Simulation summary

otherwise H-saturated 3C-SiC(001)-2×1 slab, reaction Cl* + H* → HCl(g) (recombinative desorption) at the two atoms of one dimer (Si-Cl and Si-H), slab model with a 1.52 nm² lateral cell; r2SCAN+rVV10; zero-point vibrational energy (ZPVE) correction to the reaction energy for forming the separated products: -0.12 eV